| Compound | Method | Remark | Static dielectric constant |
|---|---|---|---|
| non-crystalline 56.8ZnO-23.5In₂O₃-19.8HfO₂ (mol%) | r2SCAN | a learned potential made the glass | 15.986 |
| non-crystalline 61.3Al₂O₃-12.6P₂O₅-19.8SiO₂-6.3B₂O₃ (mol%) | r2SCAN | a learned potential made the glass | 6.273 |
| non-crystalline 86Ta₂O₅·14Bi₂O₃ | r2SCAN | a learned potential made the glass | 19.417 |
| amorphous B50H23N19Si8 at 1.718 g/cm³ | r2SCAN | a learned potential made the glass | 6.268 |
| non-crystalline B₀.₆₂Ca₀.₂₁Si₀.₁₇O₀.₈₆₈N₀.₄₀₈ | r2SCAN | a learned potential made the glass | 6.517 |
| amorphous Si42Al39B19 oxide | r2SCAN | a learned potential made the glass | 5.038 |
| non-crystalline Si₀.₅₈Ca₀.₄₂O₀.₈₄N₀.₄₉₃ | r2SCAN | a learned potential made the glass | 10.576 |
| amorphous Si94P6 oxide | r2SCAN | a learned potential made the glass | 3.867 |